Calculated properties

| compound | case | theory | remark | net Rh growth per cycle at 200 °C [atoms/nm²] |
|---|---|---|---|---|
| thermal (plasma-free) ALD of Rh on Rh(111), RhCl₃ + HCHO chemistry | doses: 10 Pa for 2 s then 100 Pa for 10 s, with 5 s purges | a mean-field microkinetic model on rev-vdW-DF2 (worse than guessing on published processes) | this model missed its lab check; self-limited growth; growth may be false, as a reactant would probably just condense | 3.3 |